DFT results

HSE06-D3//r2SCAN+rVV10 run on NMe3 adsorbed on amorphous SiO2 with 4.1 F per nm², 0.69 intact molecules per nm² (remark: not checked against measurements; one small patch, and a learned potential made the glass; the surface is metastable, as it has a lower form) finished: adsorption energy (negative if bound) = -0.54 eV